Simulation summary

We ran transition-state theory on r2SCAN+rVV10 on the reaction O-H* + Si(nPr)Cl3 → O-Si(nPr)Cl2* + HCl (Si(nPr)Cl3 = trichloro(propyl)silane) on OH-terminated amorphous HfO2 (6.7 OH nm⁻²) (1.19 nm² cell, gas at 10 Pa) (remark: not checked against measurements; one patch of a glass that a learned potential made; other bonds change too) and found that its Arrhenius activation energy for desorption of the gaseous product at 250 °C is 0.23 eV, its log10 of the frequency factor for desorption of the gaseous product in s⁻¹ at 250 °C is 15.0 and its lg(k_des/s⁻¹) for gaseous product desorption, T = 250 °C is 12.8.